(10-1) monoclinic Sr3LuScO6 surface (space group C2, no. 5) by DFT (r2SCAN) -> surface energy 0.54 J/m²
cubic LiMnIrSb (space group F-43m, no. 216) by DFT (r2SCAN) -> volume 15.4 Å³/atom
hexagonal RbBiSe2 (space group P63/mmc, no. 194) by r2SCAN+rVV10 -> volume 31.7 Å³/atom
tetragonal Ir6CuBeGa4 (space group P4mm, no. 99) by DFT (r2SCAN) -> volume 13.2 Å³/atom
Ca3C3Se (space group P-6m2), (11-22) surface by DFT (r2SCAN) -> VBM depth below vacuum 2.84 eV
triclinic V11Se16 (space group P-1, no. 2) by DFT (PBEsol) -> volume 17.4 Å³/atom
tetragonal HgBeS2 (space group I-42d, no. 122) by DD-r2SCANH with spin-orbit coupling -> energy by which the lowest direct gap exceeds the band gap with the DD-r2SCANH functional 0.00 eV
(110) gamma-Mg2SiO4 surface by r2SCAN+rVV10 -> surface energy 2.16 J/m²
triclinic Cu4CoI5 (space group P1, no. 1) by DFT (r2SCAN) -> volume 27.4 Å³/atom
BaV2O6 (space group Pmc21) by G0W0 from r2SCAN (with r2SCAN's spin-orbit coupling added) -> theoretical smallest direct gap from G0W0 with spin-orbit coupling 5.22 eV, theoretical offset of the smallest direct gap above the band gap in G0W0 with SOC 0.07 eV
triclinic Ca4Ni4MoO3(PO4)(P2O7)3 (space group P1, no. 1) by r2SCAN+U -> volume 11.9 Å³/atom
cubic YZr3N4 (space group Pm-3m, no. 221) by DFT-LDA -> shear modulus of elasticity 169 GPa, Young's modulus 416 GPa
cubic Tl2O3 by DFT (r2SCAN) -> net spin moment 0.00 μB per atom
orthorhombic Li2HgGeO4 (space group Pmn21, no. 31) by DFT (r2SCAN) -> bulk modulus 82 GPa
GdRh3 (space group R-3m) by DFT (r2SCAN) -> volume 17.3 Å³/atom
(123) tetragonal Na14Li surface (space group I4/m, no. 87) by DFT (r2SCAN) -> work function Φ 2.90 eV
tetragonal Ta4Rh7Pt9 (space group P4/mmm, no. 123) by DFT (r2SCAN) -> E_f -0.59 eV atom⁻¹
hexagonal SiAs (space group P63/mmc, no. 194) by DFT (r2SCAN) -> E_f -0.10 eV atom⁻¹
trigonal Zr3Ta6PbSnC7 (space group P3m1, no. 156) by DFT (r2SCAN) -> volume 13.8 Å³/atom
orthorhombic Ba3Mg4Ge4 (space group Immm, no. 71) by r2SCANh -> volume 26.4 Å³/atom
triclinic SnMoO4F2 (space group P-1, no. 2) by r2SCAN+rVV10 -> E_f -2.24 eV atom⁻¹
NaLaS2 (space group C2/m) by DFT (r2SCAN) -> bulk modulus 45 GPa
(021) orthorhombic La2RuPtAl2 surface (space group Pmc21, no. 26) by DFT (r2SCAN) -> surface energy 1.10 J/m²
Mg2Pt3Bi (space group P4/nmm) by DFT (r2SCAN) -> theoretical density 12.41 g/cm³, decomposition energy ΔE_d (compound minus competing phases) 77 meV atom⁻¹, energy of cohesion 4.41 eV atom⁻¹, electronic DOS g(E_F) 0.32 per eV per atom